Q: What does r2SCAN meta-GGA give for the hydrogen interstitial in wurtzite beryllium oxide (net magnetization 0 μB (q = +1), 1 μB (q = 0), metastable geometry for q = 0) (remark: one charge is never the lowest (negative U); such energies were too low in their lab check)?
A: The vertical defect-to-conduction-band transition energy, initial charge 0 is 6.04 eV and the vertical photoluminescence energy for hole capture at charge 0 is 2.52 eV.

Q: What does r2SCAN meta-GGA give for platinum at the titanium position in rutile titanium dioxide (net spin moment: 1 μB for charge -1, 0 μB for charge -2) (remark: the spin is unsure; depends on the cell's size; such energies were too low in their lab check)?
A: The vertical defect-to-conduction-band transition energy, initial charge -2 is 0.40 eV.

Task: estimate the HSE06 hybrid DFT result for C on Si's site next to Ti on Si's site in beta-Si3N4 (P63/m) (net spin 0 μB at charge -2 and 1 μB at charge -3, in a metastable form at charge -3) (remark: the spin is unsure; such energies were too low in their lab check).
Answer: vertical defect-to-conduction-band transition energy, initial charge -3 1.49 eV, vertical photoluminescence energy for hole capture at charge -3 4.27 eV and vertical excitation energy from the VBM to the defect level, initial charge state -2 5.74 eV

Task: estimate the r2SCAN meta-GGA result for Se on As's site next to interstitial H in zinc-blende GaAs (F-43m) (net spin 0 μB at charge +2 and 1 μB at charge +1, in a metastable form at charge +1) (remark: one charge is never the lowest (negative U); the pair isn't bound at some charges; such energies were too low in their lab check).
Answer: vertical defect-to-conduction-band transition energy, initial charge +1 0.59 eV and vertical photoluminescence energy for hole capture at charge +1 0.37 eV

Task: estimate the HISS result for N on O's site in monoclinic ZrO2 (P21/c) (on the O site with 3 Zr neighbours at a mean 2.09 Å, net spin 0 μB at charge +3 and 1 μB at charge +2, in a metastable form at charge +3) (remark: one charge is never the lowest (negative U); a lower electronic state was found; the host also self-traps holes; such values missed their lab check).
Answer: vertical excitation energy from the VBM to the defect level, initial charge state +3 2.59 eV

Task: estimate the HSE06 hybrid DFT result for silicon at the aluminum position in alpha-alumina (#167) (net spin moment: 1 μB for charge -2, 0 μB for charge -3) (remark: such energies were too low in their lab check).
Answer: vertical defect-to-conduction-band transition energy, initial charge -3 2.86 eV and vertical photoluminescence energy for hole capture at charge -3 5.25 eV

Task: estimate the HSE06 hybrid DFT result for chromium at the hafnium position in ordered Hf0.5Zr0.5O2 (#7) (net spin moment: 3 μB for charge -1, 4 μB for charge -2) (remark: such energies were too low in their lab check).
Answer: vertical defect-to-conduction-band transition energy, initial charge -2 2.86 eV

Q: What does DD-r2SCAN give for the fluorine interstitial next to aluminum at the silicon position in 4H-silicon carbide (at the h site of Si, total magnetic moment 0 μ_B for q = 0 and 1 μ_B for q = -1, metastable configuration for q = 0) (remark: a lower electronic state was found; one charge is never the lowest (negative U); such values missed their lab check)?
A: The vertical defect-to-conduction-band transition energy, initial charge -1 is 3.45 eV and the vertical photoluminescence energy for hole capture at charge -1 is 0.05 eV.